DFT results

compound	symmetry	functional	result
Na2Al2Te3S	C2	r²SCAN+rVV10	computed minimum direct energy gap 2.99 eV; computed E_gap with SO coupling 2.85 eV
Ba4PSe2Br	No. 10	r²SCAN+rVV10	computed minimum direct energy gap 0.74 eV